r²SCAN run on amorphous InGaZnO4 (cooled at 3 K/ps), O atom (bonded to 2 In, 1 Ga and 1 Zn; 3.96 Å from the defect) at an O vacancy holding one H (charge +1; as H on metal; the missing O was bonded to 3 In and 1 Zn; nearest metals Zn at 2.0 Å, In at 2.0 Å, In at 2.7 Å, In at 3.1 Å and Ga at 3.3 Å) (remark: not checked against measurements; a learned potential made the glass; without the cell's charged background, about 0.2 eV higher per unit of positive charge; with the core hole its sign may differ) finished: O 1s binding energy shift in the initial-state approximation, relative to the O mean in the pristine film = 0.24 eV, initial-state O 1s core-level shift (CLS) from the same atom's binding energy in the pristine structure = -0.04 eV